First-principles data

crystal & system & functional & remark & result \\
\hline
bare TiN(100) facet & reaction SiMe3(NMe2) → SiMe3* + NMe2* (dissociative adsorption), 1.16 nm² surface cell & r2SCAN+rVV10 & - & Bader partial charge of the reacting titanium atom at the transition state 1.91 e; Bader partial charge of the reacting silicon atom at the transition state 2.90 e; Bader partial charge of the reacting nitrogen atom at the transition state -1.36 e \\
bare (110) surface of rutile TiO$_{2}$ & etch step COF2(g) → COF (on 1 O) + F (on 1 Ti) (COF2 breaking its C-F bond), 1.15 nm² surface cell & r2SCAN+rVV10 & sensitive to the slab's thickness & atomic charge of the reacting Ti atom at the transition state from Bader analysis 2.38 e; atomic charge of the reacting O atom at the transition state from Bader analysis -1.07 e; atomic charge of the reacting C atom at the transition state from Bader analysis 2.32 e; atomic charge of the reacting F atom at the transition state from Bader analysis -0.63 e \\